Relaxed structures from a DFT study of Cr on Ga's site at the perfect basal screw dislocation in GaN (P63mc)

They can include metastable forms and reference structures, such as a clean host or a free molecule. Learned potentials proposed many of the starting structures, and made any amorphous part.

The defect in the dipole's cell (CrGa287N288, charge +1, net moment 2 μB), relaxed in r2SCAN:
576
Lattice="16.6421 -15.5336 1.5917 16.5744 15.5336 -1.592 0 0 12.7345" pbc="T T T"
N 23.269 7.438 -0.692
Ga 10.367 8.08 -0.623
N 12.207 7.45 -0.473
Ga 21.432 8.092 -0.52
N 21.436 10.042 -0.496
Ga 12.213 10.665 -0.482
N 21.43 4.871 -0.411
Ga 12.22 5.499 -0.417
N 17.74 7.457 -0.41
Ga 15.899 8.091 -0.399
N 15.901 10.04 -0.399
Ga 17.74 10.68 -0.396
N 15.907 4.863 -0.315
Ga 17.74 5.509 -0.327
N 17.735 12.63 -0.32
Ga 15.898 13.265 -0.292
N 12.204 2.262 -0.186
Ga 21.399 2.927 -0.25
N 17.726 2.271 -0.144
Ga 15.891 2.914 -0.15
N 15.936 -0.319 0.129
Ga 17.762 0.326 0.102
N 21.455 -0.322 0.194
Ga 12.239 0.317 0.178
N 3.859 2.276 0.21
Ga 29.748 2.914 0.2
N 17.77 -2.903 0.321
Ga 15.928 -2.27 0.297
Ga 23.258 0.346 0.27
N 25.999 2.243 0.348
N 12.245 -2.919 0.388
Ga 21.461 -2.276 0.421
N 10.43 -0.324 0.376
Ga 10.412 -2.267 0.531
N 23.299 -2.89 0.632
Ga 7.609 2.904 0.563
N 7.612 4.855 0.614
Ga 26.051 5.494 0.628
N 10.402 -5.5 0.651
Ga 23.308 -4.854 0.661
N 27.013 -5.498 0.946
Ga 6.7 -4.846 0.937
Ga 24.201 8.088 0.88
N 6.69 -2.893 0.964
Ga 24.217 2.905 1.019
N 24.219 4.848 0.974
Ga 9.443 5.489 0.966
N 9.43 7.444 0.954
Ga 27.027 -2.274 1.074
N 20.501 7.46 1.087
Ga 13.136 8.084 1.127
N 13.138 10.034 1.115
Ga 20.504 10.681 1.113
N 28.855 -2.92 1.211
Ga 4.854 -2.269 1.176
N 27.045 -0.328 1.237
N 9.393 2.249 1.243
N 13.148 4.859 1.199
Ga 20.498 5.515 1.182
N 14.976 7.452 1.193
Ga 18.661 8.096 1.175
N 18.664 10.045 1.187
Ga 14.977 10.674 1.195
Ga 6.643 0.352 1.32
N 18.664 4.87 1.27
Ga 14.982 5.502 1.263
N 14.974 12.624 1.283
Ga 18.658 13.268 1.281
N 4.837 -0.318 1.393
Ga 28.859 0.317 1.424
N 20.468 2.272 1.376
Ga 13.134 2.911 1.396
Ga 18.642 2.922 1.427
N 32.537 -0.319 1.464
Ga 1.15 0.329 1.486
N 14.969 2.269 1.456
N 15.002 -13.264 1.728
N 18.687 -0.318 1.722
Ga 15 0.321 1.704
Ga 20.505 0.339 1.733
Ga 18.679 -12.612 1.755
N 13.177 -0.323 1.784
N 28.811 2.261 1.78
Ga 4.793 2.927 1.842
N 18.696 -10.661 1.914
Ga 15.015 -10.03 1.922
N 15.008 -2.91 1.904
Ga 18.689 -2.269 1.906
Ga 26.99 2.909 1.944
N 13.178 -10.675 1.988
Ga 20.533 -10.021 2.001
N 15.006 -8.081 1.993
Ga 18.692 -7.44 2.009
N 18.696 -5.488 1.999
Ga 15.006 -4.859 1.992
N 20.53 -2.902 2.011
Ga 13.169 -2.272 1.953
N 24.302 -0.315 2.002
Ga 9.445 0.32 1.959
N 6.589 2.244 2.027
N 20.533 -8.07 2.097
Ga 13.166 -7.446 2.061
N 13.169 -5.499 2.074
Ga 20.535 -4.858 2.074
N 9.463 -8.092 2.233
N 9.462 -2.906 2.165
Ga 24.251 -2.264 2.235
N 26.994 4.849 2.178
Ga 6.662 5.489 2.195
Ga 24.236 -7.45 2.304
N 24.242 -5.49 2.274
Ga 9.471 -4.855 2.257
N 7.633 -5.494 2.506
Ga 26.081 -4.86 2.525
Ga 7.64 -2.254 2.546
N 23.268 7.444 2.493
N 26.07 -2.906 2.621
N 10.388 4.852 2.599
Ga 23.269 5.495 2.576
Ga 10.366 8.081 2.56
N 23.194 2.243 2.735
N 12.207 7.45 2.711
Ga 21.431 8.095 2.664
N 21.436 10.045 2.688
Ga 12.212 10.666 2.701
N 3.921 -2.901 2.767
Ga 29.781 -2.275 2.83
N 7.687 -0.311 2.758
Ga 26.062 0.319 2.829
Ga 10.377 2.907 2.833
N 21.429 4.877 2.772
Ga 12.22 5.499 2.767
N 17.739 7.458 2.774
Ga 15.898 8.091 2.785
N 15.9 10.041 2.785
Ga 17.739 10.681 2.788
Ga 21.396 2.932 2.927
N 15.905 4.864 2.868
Ga 17.738 5.51 2.856
N 17.733 12.631 2.864
Ga 15.895 13.265 2.892
N 29.784 -0.325 3.001
Ga 3.9 0.34 3.035
N 12.205 2.262 2.998
N 17.723 2.273 3.04
Ga 15.889 2.915 3.034
N 2.075 -0.316 3.053
Ga 31.611 0.322 3.073
N 17.757 -13.259 3.325
Ga 15.927 -12.618 3.335
N 15.926 -0.32 3.315
Ga 17.749 0.327 3.285
N 21.444 -0.32 3.375
Ga 12.241 0.317 3.362
Ga 23.242 0.357 3.421
N 3.859 2.276 3.394
Ga 29.746 2.913 3.381
N 15.936 -10.669 3.501
Ga 17.773 -10.025 3.512
N 17.768 -2.904 3.505
Ga 15.926 -2.27 3.48
N 25.999 2.245 3.531
N 21.462 -10.655 3.594
Ga 12.253 -10.032 3.603
N 17.769 -8.075 3.594
Ga 15.929 -7.443 3.585
N 15.931 -5.493 3.586
Ga 17.769 -4.856 3.581
N 12.245 -2.918 3.572
Ga 21.46 -2.275 3.602
N 10.43 -0.324 3.56
N 12.238 -8.084 3.66
Ga 21.464 -7.443 3.703
N 21.469 -5.487 3.682
Ga 12.242 -4.864 3.671
Ga 10.412 -2.267 3.715
Ga 7.609 2.904 3.747
Ga 10.399 -7.447 3.81
N 10.402 -5.498 3.836
Ga 23.307 -4.85 3.843
N 23.299 -2.889 3.819
N 7.612 4.855 3.797
Ga 26.053 5.496 3.81
N 23.302 -8.087 3.875
N 27.012 -5.498 4.129
Ga 6.7 -4.846 4.12
N 6.69 -2.892 4.148
Ga 9.443 5.49 4.15
N 9.43 7.445 4.138
Ga 24.201 8.089 4.064
Ga 24.223 2.915 4.185
N 24.22 4.855 4.158
Ga 27.023 -2.272 4.254
N 20.501 7.463 4.271
Ga 13.135 8.085 4.31
N 13.137 10.036 4.299
Ga 20.504 10.681 4.297
N 28.852 -2.919 4.394
Ga 4.854 -2.269 4.359
N 27.035 -0.325 4.416
N 9.393 2.249 4.426
N 13.148 4.859 4.383
Ga 14.982 5.503 4.447
Ga 20.496 5.52 4.363
N 14.976 7.453 4.377
Ga 18.66 8.098 4.359
N 18.664 10.046 4.371
Ga 14.976 10.674 4.378
Ga 6.644 0.352 4.503
N 18.663 4.873 4.454
N 14.97 12.625 4.468
Ga 18.658 13.268 4.464
N 4.837 -0.318 4.577
N 32.531 -0.319 4.649
Ga 28.85 0.317 4.604
N 14.97 2.27 4.642
N 20.465 2.276 4.559
Ga 13.135 2.912 4.581
Ga 18.638 2.925 4.609
Ga 1.146 0.328 4.67
N 15 -13.264 4.911
Ga 18.679 -12.612 4.939
N 18.677 -0.318 4.904
Ga 14.998 0.322 4.891
Ga 20.487 0.343 4.903
N 13.176 -0.323 4.97
N 28.81 2.261 4.963
Ga 4.794 2.927 5.026
N 18.696 -10.66 5.098
Ga 15.015 -10.031 5.106
N 15.008 -2.909 5.089
Ga 13.169 -2.272 5.137
Ga 18.687 -2.27 5.089
Ga 9.445 0.32 5.143
Ga 26.99 2.91 5.121
N 13.178 -10.675 5.171
Ga 20.533 -10.021 5.185
N 15.006 -8.081 5.177
Ga 13.167 -7.447 5.244
Ga 18.692 -7.44 5.193
N 18.696 -5.488 5.183
Ga 15.007 -4.859 5.176
N 20.529 -2.902 5.195
N 24.301 -0.313 5.211
N 6.589 2.244 5.21
N 20.533 -8.069 5.281
N 13.169 -5.499 5.258
Ga 20.534 -4.858 5.255
N 9.463 -2.905 5.348
N 9.463 -8.09 5.416
Ga 9.471 -4.854 5.441
Ga 24.25 -2.261 5.422
N 26.993 4.849 5.362
Ga 6.662 5.489 5.378
Ga 24.235 -7.449 5.487
N 24.241 -5.489 5.458
N 7.633 -5.493 5.69
Ga 26.081 -4.86 5.708
Ga 7.64 -2.254 5.729
N 23.269 7.443 5.678
Ga 10.366 8.081 5.743
N 26.069 -2.905 5.804
N 10.388 4.852 5.782
Ga 23.269 5.495 5.76
Ga 21.431 8.094 5.849
N 7.688 -0.311 5.942
N 23.185 2.261 5.917
N 12.207 7.451 5.894
N 21.435 10.044 5.872
Ga 12.21 10.667 5.885
N 3.921 -2.901 5.951
Ga 29.776 -2.275 6.014
Ga 26.052 0.322 6.008
Ga 10.377 2.907 6.016
N 21.427 4.883 5.955
Ga 12.22 5.499 5.951
Ga 17.74 5.511 6.041
N 17.739 7.458 5.959
Ga 15.898 8.092 5.969
N 15.9 10.041 5.968
Ga 17.739 10.681 5.972
N 17.733 12.631 6.048
Ga 21.387 2.945 6.107
N 15.907 4.864 6.053
Ga 15.896 13.265 6.074
N 2.075 -0.316 6.235
N 29.768 -0.324 6.188
Ga 3.9 0.34 6.218
N 12.205 2.263 6.182
N 17.727 2.274 6.227
Ga 15.89 2.916 6.219
Ga 31.602 0.321 6.258
N 17.755 -13.259 6.508
Ga 15.925 -12.619 6.518
N 15.93 -0.319 6.502
N 21.425 -0.323 6.549
Ga 12.24 0.318 6.546
Ga 17.752 0.329 6.472
Ga 23.186 0.39 6.549
N 3.859 2.276 6.577
Ga 29.743 2.911 6.565
N 15.935 -10.67 6.685
Ga 17.772 -10.025 6.695
N 17.769 -2.902 6.691
Ga 15.927 -2.269 6.665
N 10.43 -0.323 6.744
N 26 2.244 6.714
N 21.462 -10.655 6.778
Ga 12.254 -10.033 6.787
N 12.238 -8.085 6.843
N 17.769 -8.075 6.778
Ga 15.929 -7.443 6.768
N 15.932 -5.492 6.77
Ga 17.769 -4.855 6.765
N 12.245 -2.918 6.756
Ga 21.458 -2.277 6.783
Ga 21.464 -7.442 6.887
N 21.469 -5.483 6.866
Ga 12.242 -4.864 6.855
Ga 10.412 -2.267 6.899
Ga 7.609 2.904 6.93
Ga 10.399 -7.447 6.994
N 10.402 -5.498 7.019
Ga 23.308 -4.853 7.027
N 23.3 -2.883 7.01
N 7.612 4.855 6.98
Ga 26.054 5.495 6.993
N 23.301 -8.087 7.058
Ga 24.201 8.089 7.248
N 27.011 -5.497 7.314
Ga 6.7 -4.846 7.304
N 6.69 -2.892 7.332
N 24.219 4.846 7.344
Ga 9.443 5.489 7.334
N 9.431 7.445 7.321
Ga 27.015 -2.275 7.439
Ga 24.235 2.908 7.362
Ga 4.854 -2.269 7.543
N 20.502 7.458 7.457
Ga 13.135 8.085 7.493
Ga 18.661 8.096 7.544
N 13.138 10.036 7.481
Ga 20.505 10.681 7.48
N 28.845 -2.915 7.58
N 26.996 -0.323 7.618
N 9.392 2.249 7.61
N 13.148 4.86 7.566
N 18.667 4.871 7.639
Ga 14.982 5.503 7.631
Ga 20.501 5.514 7.553
N 14.976 7.453 7.56
N 18.665 10.045 7.554
Ga 14.977 10.674 7.562
Ga 18.658 13.268 7.647
Ga 6.644 0.352 7.687
N 20.475 2.276 7.745
N 14.972 12.624 7.65
N 4.837 -0.318 7.76
N 32.532 -0.319 7.829
Ga 28.836 0.315 7.792
N 14.97 2.27 7.825
Ga 13.134 2.912 7.764
Ga 18.641 2.925 7.797
Ga 1.147 0.328 7.852
N 14.997 -13.265 8.095
Ga 18.678 -12.612 8.122
N 18.694 -0.316 8.095
Ga 14.999 0.322 8.076
Ga 20.502 0.349 8.085
N 28.805 2.258 8.147
N 13.177 -0.323 8.154
Ga 4.793 2.927 8.209
N 18.696 -10.661 8.281
Ga 15.014 -10.031 8.29
N 15.008 -2.909 8.273
Ga 13.168 -2.272 8.321
Ga 18.688 -2.269 8.275
Ga 9.444 0.32 8.326
Ga 26.988 2.913 8.307
N 13.177 -10.677 8.356
Ga 20.533 -10.022 8.367
N 15.006 -8.081 8.36
Ga 13.166 -7.447 8.428
Ga 18.692 -7.439 8.376
N 13.169 -5.499 8.442
N 18.697 -5.486 8.366
Ga 15.006 -4.859 8.36
Ga 20.535 -4.857 8.442
N 20.533 -2.893 8.383
N 6.589 2.244 8.394
N 20.532 -8.071 8.463
N 9.462 -2.906 8.532
N 24.237 -0.308 8.482
N 26.992 4.849 8.545
N 9.463 -8.092 8.6
N 24.242 -5.492 8.641
Ga 9.471 -4.855 8.624
Ga 24.238 -2.3 8.625
Ga 6.662 5.489 8.562
Ga 24.236 -7.453 8.67
N 7.633 -5.493 8.874
Ga 26.081 -4.864 8.894
Ga 7.64 -2.254 8.913
Ga 23.272 5.491 8.944
N 23.269 7.439 8.861
Ga 10.366 8.08 8.927
N 26.063 -2.902 8.992
N 10.388 4.852 8.965
Ga 21.432 8.095 9.033
N 3.921 -2.901 9.134
N 7.687 -0.311 9.125
N 23.203 2.165 9.123
N 21.439 4.857 9.141
Ga 12.22 5.499 9.134
N 12.207 7.451 9.078
N 17.739 7.457 9.142
N 21.436 10.044 9.055
Ga 12.214 10.665 9.069
Ga 29.78 -2.274 9.197
Ga 26.088 0.336 9.246
Ga 10.377 2.907 9.2
N 15.906 4.864 9.236
Ga 17.739 5.509 9.225
Ga 15.898 8.091 9.152
N 15.901 10.041 9.151
Ga 17.74 10.68 9.155
N 17.734 12.63 9.231
Ga 21.397 2.913 9.305
Ga 15.897 13.265 9.258
N 2.075 -0.315 9.417
N 29.776 -0.324 9.365
Ga 3.9 0.34 9.401
Ga 31.607 0.321 9.438
N 12.205 2.263 9.365
N 17.726 2.273 9.409
Ga 15.89 2.915 9.402
N 17.754 -13.259 9.691
Ga 15.925 -12.619 9.701
N 15.933 -0.319 9.685
N 21.526 -0.298 9.732
Ga 12.24 0.317 9.73
Ga 17.757 0.33 9.658
Ga 29.744 2.913 9.748
Ga 15.926 -2.269 9.849
N 3.859 2.276 9.761
N 15.935 -10.669 9.868
Ga 17.772 -10.025 9.879
Ga 17.769 -4.856 9.949
N 12.245 -2.918 9.939
N 17.768 -2.903 9.874
N 10.43 -0.324 9.927
Cr 23.296 0.348 9.853
N 26.002 2.249 9.905
N 21.462 -10.655 9.961
Ga 12.253 -10.032 9.97
N 12.237 -8.085 10.027
N 17.769 -8.074 9.961
Ga 15.929 -7.443 9.952
N 15.932 -5.493 9.953
N 21.466 -5.491 10.049
Ga 12.242 -4.865 10.039
Ga 21.469 -2.29 9.971
Ga 21.462 -7.448 10.07
Ga 10.412 -2.267 10.082
Ga 7.609 2.904 10.114
N 23.301 -8.088 10.242
Ga 10.397 -7.45 10.179
N 10.402 -5.5 10.203
Ga 23.306 -4.873 10.217
N 23.294 -2.914 10.197
N 7.612 4.855 10.164
Ga 26.05 5.488 10.177
Ga 24.201 8.088 10.432
N 27.012 -5.497 10.497
Ga 6.7 -4.845 10.488
N 6.69 -2.892 10.515
N 24.215 4.831 10.522
Ga 9.444 5.488 10.517
N 9.432 7.443 10.505
Ga 27.028 -2.275 10.627
Ga 24.222 2.892 10.588
N 20.503 7.455 10.637
Ga 4.854 -2.269 10.727
N 13.148 4.859 10.749
Ga 20.502 5.51 10.733
N 14.976 7.452 10.744
Ga 13.136 8.084 10.677
Ga 18.662 8.095 10.726
N 13.139 10.034 10.665
N 18.665 10.044 10.738
Ga 14.978 10.673 10.746
Ga 20.505 10.681 10.664
N 28.854 -2.92 10.762
N 27.049 -0.328 10.805
N 9.392 2.249 10.794
N 18.667 4.869 10.821
Ga 14.982 5.502 10.814
N 14.976 12.623 10.834
Ga 18.659 13.268 10.831
N 4.837 -0.318 10.944
Ga 6.643 0.352 10.87
N 20.47 2.268 10.93
Ga 13.134 2.912 10.947
N 32.534 -0.318 11.012
Ga 1.148 0.328 11.035
Ga 28.865 0.318 10.981
N 14.969 2.269 11.008
Ga 18.642 2.922 10.979
N 14.998 -13.265 11.278
Ga 18.678 -12.612 11.305
N 13.177 -0.324 11.336
N 18.709 -0.318 11.266
Ga 14.999 0.321 11.258
Ga 20.525 0.343 11.294
N 28.813 2.261 11.333
Ga 4.793 2.926 11.393
N 13.177 -10.676 11.538
N 18.695 -10.661 11.465
Ga 15.014 -10.031 11.473
N 15.006 -8.081 11.544
Ga 15.006 -4.859 11.544
N 15.008 -2.91 11.456
Ga 13.168 -2.272 11.504
Ga 18.69 -2.27 11.456
N 24.29 -0.307 11.529
Ga 9.444 0.32 11.51
Ga 26.994 2.913 11.501
Ga 20.533 -10.022 11.552
N 20.532 -8.072 11.648
Ga 13.166 -7.447 11.611
Ga 18.692 -7.44 11.56
N 13.169 -5.499 11.625
N 18.697 -5.487 11.55
Ga 20.535 -4.859 11.625
N 20.532 -2.897 11.559
N 6.589 2.244 11.578
N 9.462 -2.906 11.716
N 26.993 4.85 11.73
Ga 6.662 5.488 11.746
N 9.461 -8.097 11.784
N 24.244 -5.496 11.828
Ga 9.471 -4.855 11.808
Ga 24.252 -2.274 11.787
Ga 24.237 -7.455 11.857
N 7.633 -5.494 12.057
Ga 26.082 -4.863 12.078
Ga 7.639 -2.254 12.097
N 10.388 4.851 12.149
Ga 23.269 5.488 12.128
N 26.069 -2.904 12.172
N 3.922 -2.902 12.318
N 7.687 -0.311 12.309
N 23.196 2.23 12.288
Ga 29.783 -2.276 12.382
Ga 26.076 0.323 12.398
Ga 10.377 2.907 12.384
N 2.076 -0.315 12.601
N 29.789 -0.326 12.553
Ga 3.901 0.34 12.585
Ga 31.615 0.321 12.624
N 17.755 -13.259 12.875
Ga 15.926 -12.618 12.884
N 15.935 -10.669 13.051
N 21.462 -10.656 13.145
Ga 17.772 -10.026 13.062
N 17.769 -8.075 13.145
Ga 15.929 -7.443 13.135
N 15.932 -5.493 13.137
Ga 17.769 -4.856 13.133
Ga 12.254 -10.032 13.154
N 12.237 -8.084 13.21
N 21.469 -5.487 13.232
Ga 12.242 -4.865 13.222
Ga 21.464 -7.444 13.254
N 23.301 -8.089 13.427
Ga 10.397 -7.45 13.361
